Simulation summary

* iridium thermal ALD on Ir(211), precursor Ir(CH2CHCH2)3, second reactant O3, third reactant H2, doses: 10 Pa for 2 s then 100 Pa for 10 s then 100 Pa for 10 s, with 5 s purges: a mean-field microkinetic model on rev-vdW-DF2 (worse than guessing on published processes) (remark: this model missed its lab check; every site acts as a step edge in the model; the precursor already loosens a ligand as it lands; the model has no sink for the precursor's carbon, so any that stays limits growth; unlimited, CVD-like growth from an endless supply of gas, with solid C favoured) net GPC (Ir, 200 °C) 130 atoms/nm²